DFT results

With r²SCAN, we obtain for Zr3Ni4Ge4 (space group Immm, no. 71) a plasma energy (a) of 2.3 eV, a plasma energy (b) of 1.9 eV and a plasma energy (c) of 0.95 eV.